{"formula": "Y3InSe2", "sg": "Immm", "xc": "r2SCAN+rVV10", "interband ε_2 at 0.5 eV": 18, "interband ε_2 at 0.75 eV": 26, "interband ε_2 at 1 eV": 23, "interband ε_2 at 1.25 eV": 20, "interband ε_2 at 1.5 eV": 14, "interband ε_2 at 2 eV": 11}
{"formula": "tetragonal Sc5IrPt2In2", "sg": "P4/mbm, no. 127", "xc": "r²SCAN", "interband ε_2 at 0.5 eV": 74, "interband ε_2 at 0.75 eV": 57, "interband ε_2 at 1 eV": 35, "interband ε_2 at 1.25 eV": 29, "interband ε_2 at 1.5 eV": 31, "interband ε_2 at 2 eV": 21}
{"formula": "hexagonal CaCu3Al2", "sg": "P6/mmm, no. 191", "xc": "r²SCAN", "interband ε_2 at 0.5 eV": 83, "interband ε_2 at 0.75 eV": 46, "interband ε_2 at 1 eV": 29, "interband ε_2 at 1.25 eV": 13, "interband ε_2 at 1.5 eV": 8.1, "interband ε_2 at 2 eV": 10}
{"formula": "monoclinic NiPdNbTe3", "sg": "P21/m, no. 11", "xc": "r2SCAN+rVV10", "interband ε_2 at 3 eV": 11, "interband ε_2 at 5 eV": 7.4}
{"formula": "CsPaPt2Sb2", "sg": "P-3m1", "xc": "r2SCAN+rVV10", "interband ε_2 at 3 eV": 9.6, "interband ε_2 at 5 eV": 8.3}
{"formula": "Sr2Ag2In", "sg": "C2/c", "xc": "r²SCAN", "interband ε_2 at 0.5 eV": 76, "interband ε_2 at 0.75 eV": 49, "interband ε_2 at 1 eV": 39, "interband ε_2 at 1.25 eV": 28, "interband ε_2 at 1.5 eV": 21, "interband ε_2 at 2 eV": 12}
{"formula": "orthorhombic Sc2ZnS", "sg": "Cmcm, no. 63", "xc": "r²SCAN", "interband ε_2 at 3 eV": 5.6, "interband ε_2 at 5 eV": 5.9}
{"formula": "orthorhombic Y2Pt3Si5", "sg": "Ibam, no. 72", "xc": "r²SCAN", "interband ε_2 at 3 eV": 16, "interband ε_2 at 5 eV": 9.4}